First-principles data

r2SCAN gives LuLiGe2O6 (No. 149) a volume of 10 Å³ per atom. r²SCAN+U gives Al3FeO6 (No. 148) a computed least direct gap of 3.17 eV. HSE06 gives PrNaTe2 (No. 227) (remark: 4f levels left out) a computed band gap of 1.7 eV. PBE predicts that V2TiS3 (No. 194) has a computed band gap of 0.0 eV. r²SCAN+rVV10 gives PtBr4 (C2/c) a formation energy of -0.3 eV per atom. Experimentally, PtBr4 (Pbca) has a formation enthalpy of -156.5 kJ/mol, or -0.3244 eV/atom (298 K). PBE gives Rb2AgCuF6 (Fm-3m) a largest atomic moment of 0.86 μB, a magnetisation of 0.00 T, a size of the spin polarisation at Fermi level of 0.0 % and a lead of parallel spins over the best other order of -65 meV per magnetic atom. r2SCAN gives LuB (No. 225) (non-spin-polarized) a density of 9.06 g/cm³, a cohesive energy of 5.07 eV/atom and a states at Fermi level of 1.44 per eV per atom. r²SCAN+rVV10 predicts that BiCdLi (No. 216) has a net magnetic moment of 0.0 μB per atom.